DFT results

hydroxylated α-cristobalite SiO2(101) (single silanols, 4.9 OH/nm²), band of the wag of CH2 bonded to C and N (one mode per cell) at the reacting site before the step O-Hf(NEtMe)(OH)2* + H2O → O-Hf(OH)3* + HNEtMe (earlier: Hf(NEtMe)4 binds at O-H and loses NEtMe as HNEtMe, then H2O replaces the grafted group's NEtMe with OH, releasing HNEtMe (twice)), lateral cell size 1.6 nm²; rev-vdW-DF2 (remark: such values missed their lab check in r2SCAN+rVV10); harmonic wavenumber: 1332 cm-1